DFT results

DFT-r2SCAN predicts that a Ga atom (with a share of the trapped electrons; neighbours O at 1.88, 1.93 and 1.94 Å; nearest metal Zn at 2.40 Å; 1.53 Å from the defect) at an O vacancy holding one H (charge -1; as H on metal; the missing O was bonded to 2 In and 1 Zn; nearest metals Zn at 1.4 Å, Ga at 1.5 Å, In at 2.4 Å, Zn at 2.9 Å and Zn at 3.5 Å) in a-InGaZnO4 (cooling rate 3 K/ps) (remark: such values missed their lab check; a learned potential made the glass; metals trap two of the electrons, and in HSE06 such forms are almost never as stable as charge +1) has a quadrupole coupling C_Q of ⁷¹Ga of -30.9 MHz and a field-gradient asymmetry η of 0.44. LAK on r2SCAN geometries gives a Ga atom (bonded to 5 O; 3.68 Å from the defect) at an O vacancy (charge 0; the missing O was bonded to 4 Ga; nearest metals Ga at 1.4 Å, Ga at 2.0 Å, Ga at 2.1 Å, Ga at 2.2 Å and Ga at 3.4 Å) in Ga2O3 in the amorphous phase (remark: such values missed their lab check; a learned potential made the glass) a quadrupole coupling C_Q of ⁷¹Ga of -13.1 MHz. DFT-r2SCAN gives a Ga atom (with a share of the trapped electrons; neighbours O at 1.87, 1.87 and 1.96 Å; nearest metal Ga at 2.50 Å; 1.51 Å from the defect) at an O vacancy (charge 0; the missing O was bonded to 3 Ga; nearest metals Ga at 1.5 Å, Ga at 1.7 Å, Ga at 2.5 Å, In at 3.0 Å and Ga at 3.3 Å) in amorphous indium-gallium oxide (1:1 In:Ga) (remark: such values missed their lab check; a learned potential made the glass; the sign means little, as η is near 1) a quadrupole coupling C_Q of ⁷¹Ga of -18.9 MHz and a field-gradient asymmetry η of 0.90. r2SCAN with semicore states gives a Ga atom (bonded to 4 O at 1.83 to 1.85 Å) in amorphous gallium-zinc oxide (2:1 Ga:Zn) (non-defective cell, melt-quench realization 1) (remark: such values missed their lab check; a learned potential made the glass) a quadrupole coupling C_Q of ⁷¹Ga of -11.9 MHz. DFT-r2SCAN predicts that a Ga atom (with a share of the trapped electrons; neighbours O at 1.96, 1.97 and 1.99 Å; nearest metal Zn at 2.54 Å; 1.52 Å from the defect) at an O vacancy (charge 0; the missing O was bonded to 1 In, 1 Ga and 1 Zn; nearest metals Ga at 1.5 Å, Zn at 1.7 Å, In at 2.4 Å, Zn at 3.2 Å and In at 3.7 Å) in amorphous phase of In-Ga-Zn-O with 5:1:6 cation stoichiometry (remark: such values missed their lab check; a learned potential made the glass) has a quadrupole coupling C_Q of ⁷¹Ga of -21.9 MHz and a field-gradient asymmetry η of 0.89. DFT-r2SCAN gives a Ga atom (with a share of the trapped electrons; neighbours O at 1.84, 1.85 and 1.94 Å; nearest metal In at 2.81 Å; 2.66 Å from the defect) at interstitial H (charge -1; as a hydroxyl; nearest metals In at 2.6 Å, Ga at 2.7 Å, In at 2.7 Å, In at 2.7 Å and In at 2.8 Å) in amorphous phase of In-Ga-Zn-O with 10:1:1 cation stoichiometry (remark: such values missed their lab check; a learned potential made the glass; it may ionize in a larger cell; metals trap two of the electrons, and in HSE06 such forms are almost never as stable as charge +1) a quadrupole coupling C_Q of ⁷¹Ga of -18.3 MHz and a field-gradient asymmetry η of 0.55. LAK on r2SCAN geometries predicts that a Ga atom (bonded to 4 O; 3.79 Å from the defect) at an O vacancy holding one H (charge +1; as H on metal; the missing O was bonded to 1 In and 2 Ga; nearest metals Ga at 1.8 Å, In at 2.2 Å, Ga at 2.3 Å, Ga at 3.4 Å and Ga at 3.7 Å) in amorphous indium-gallium oxide (1:5 In:Ga) (remark: such values missed their lab check; a learned potential made the glass) has a quadrupole coupling C_Q of ⁷¹Ga of -21.9 MHz. LAK on r2SCAN geometries predicts that a Ga atom (bonded to 5 O; 3.92 Å from the defect) at an O vacancy holding two H (charge 0; as two H on metals; the missing O was bonded to 2 Ga and 1 Zn; nearest metals Ga at 1.9 Å, Ga at 2.0 Å, Zn at 2.2 Å, Ga at 3.1 Å and Ga at 3.2 Å) in amorphous phase of In-Ga-Zn-O with 1:3:2 cation stoichiometry (remark: such values missed their lab check; a learned potential made the glass) has a quadrupole coupling C_Q of ⁷¹Ga of 11.6 MHz. HSE06 on r2SCAN geometries predicts that a Ga atom (with a share of the trapped electrons; neighbours O at 1.84, 1.90 and 1.90 Å; nearest metal Ga at 2.34 Å; 2.94 Å from the defect) at interstitial H (charge -1; as a hydroxyl; nearest metals Ga at 2.4 Å, Zn at 2.5 Å, Zn at 2.6 Å, Zn at 2.7 Å and Ga at 2.9 Å) in amorphous phase of In-Ga-Zn-O with 1:3:6 cation stoichiometry (remark: such values missed their lab check; a learned potential made the glass; metals trap two of the electrons, and in HSE06 such forms are almost never as stable as charge +1; includes a lasting rearrangement of the glass) has a quadrupole coupling C_Q of ⁷¹Ga of -25.6 MHz and a field-gradient asymmetry η of 0.37. LAK on r2SCAN geometries gives a Ga atom (bonded to 4 O; 2.79 Å from the defect) at interstitial H (charge -1; as a hydroxyl; nearest metals Zn at 2.5 Å, Zn at 2.6 Å, In at 2.6 Å, In at 2.8 Å and Ga at 2.8 Å) in amorphous phase of In-Ga-Zn-O with 2:1:1 cation stoichiometry (remark: such values missed their lab check; a learned potential made the glass; metals trap two of the electrons, and in HSE06 such forms are almost never as stable as charge +1; includes a lasting rearrangement of the glass) a quadrupole coupling C_Q of ⁷¹Ga of 25.9 MHz. DFT-r2SCAN gives a Ga atom (bonded to 4 O; 3.46 Å from the defect) at an O vacancy holding two H (charge 0; as two H on metals; the missing O was bonded to 1 In, 2 Ga and 1 Zn; nearest metals Ga at 1.8 Å, Ga at 2.1 Å, In at 2.1 Å, Zn at 2.6 Å and Zn at 3.6 Å) in amorphous In-Ga-Zn oxide (In:Ga:Zn = 1:2:1) (remark: such values missed their lab check; a learned potential made the glass) a quadrupole coupling C_Q of ⁷¹Ga of -22.9 MHz and a field-gradient asymmetry η of 0.79.